Calculated properties

Ag2Zn2Ga [C2/c]
functional: r2SCAN meta-GGA
field gradient Vzz (Ga): 2.43 ×10²¹ V/m²
field gradient's asymmetry (Ga): 0.74
quadrupole coupling size (Ga): 10.0 MHz
highest NQR line (Ga): 5.46 MHz

Zr2TiIn [C2/m]
functional: r2SCAN meta-GGA
field gradient Vzz (Zr): 2.41 ×10²¹ V/m²
field gradient's asymmetry (Zr): 0.57
quadrupole coupling size (Zr): 10.3 MHz
highest NQR line (Zr): 2.92 MHz
field gradient Vzz (Ti): -1.70 ×10²¹ V/m²
field gradient's asymmetry (Ti): 0.60

BiIn2SnSe4 [P2/m]
functional: r²SCAN+rVV10
field gradient Vzz (Bi): -1.59 ×10²¹ V/m²
field gradient's asymmetry (Bi): 0.77
quadrupole coupling size (Bi): 16.2 MHz
highest NQR line (Bi): 2.57 MHz

La4RhInGe4 [C2/m]
functional: r2SCAN meta-GGA
field gradient Vzz (Rh): 3.74 ×10²¹ V/m²
field gradient's asymmetry (Rh): 0.78

Sc4CBi2 [I4/mmm]
functional: r2SCAN meta-GGA
field gradient Vzz (C): 0.18 ×10²¹ V/m²
field gradient's asymmetry (C): 0.00
field gradient Vzz (Bi): -9.78 ×10²¹ V/m²
field gradient's asymmetry (Bi): 0.00
quadrupole coupling size (Bi): 99.8 MHz
highest NQR line (Bi): 16.6 MHz

Sc5CrRu6 [Immm]
functional: r2SCAN meta-GGA
field gradient Vzz (Cr): 1.12 ×10²¹ V/m²
field gradient's asymmetry (Cr): 0.21
quadrupole coupling size (Cr): 4.05 MHz
highest NQR line (Cr): 2.04 MHz

Pd3S2 [R32]
functional: r2SCAN meta-GGA
field gradient Vzz (S): 1.46 ×10²¹ V/m²
field gradient's asymmetry (S): 0.00
quadrupole coupling size (S): 2.45 MHz
highest NQR line (S): 1.22 MHz

ordered Cs0.5K0.5MnBr3 [C2/c]
functional: r²SCAN+U+rVV10
field gradient Vzz (Cs): 4.19 ×10²¹ V/m²
field gradient's asymmetry (Cs): 0.08
quadrupole coupling size (Cs): 0.347 MHz
highest NQR line (Cs): 0.074 MHz
field gradient Vzz (K): -0.78 ×10²¹ V/m²
field gradient's asymmetry (K): 0.49

V4NiRu5 [P4/mmm]
functional: r2SCAN meta-GGA
field gradient Vzz (Ni): 4.79 ×10²¹ V/m²
field gradient's asymmetry (Ni): 0.00
quadrupole coupling size (Ni): 18.8 MHz
highest NQR line (Ni): 9.38 MHz

Sr2Rh4Sn3Ge [P-4m2]
functional: r2SCAN meta-GGA
field gradient Vzz (Sr): 0.94 ×10²¹ V/m²
field gradient's asymmetry (Sr): 0.46
quadrupole coupling size (Sr): 6.94 MHz
highest NQR line (Sr): 1.14 MHz
field gradient Vzz (Ge): -5.66 ×10²¹ V/m²
field gradient's asymmetry (Ge): 0.00

Ta6GaSb [Pm-3]
functional: r2SCAN meta-GGA
field gradient Vzz (Ta): -6.13 ×10²¹ V/m²
field gradient's asymmetry (Ta): 0.52
quadrupole coupling size (Ta): 470 MHz
highest NQR line (Ta): 97.8 MHz
field gradient Vzz (Ga): 0.00 ×10²¹ V/m²
field gradient Vzz (Sb): 0.00 ×10²¹ V/m²

La3CuO2Se3 [Pnma]
functional: r2SCAN meta-GGA
field gradient Vzz (Cu): -1.91 ×10²¹ V/m²
field gradient's asymmetry (Cu): 0.93
quadrupole coupling size (Cu): 10.2 MHz
highest NQR line (Cu): 5.76 MHz